Calculated properties

When KGd(CO$_3$)$_2$ (C2/c, monoclinic) is calculated with r2SCAN+U ΔSCF, the Ce³⁺ Stokes shift is 0.32 eV. When vaterite-type YBO$_3$ (C2/c, monoclinic) is calculated with PBEsol ΔSCF, the Ce³⁺ Stokes shift is 0.14 eV.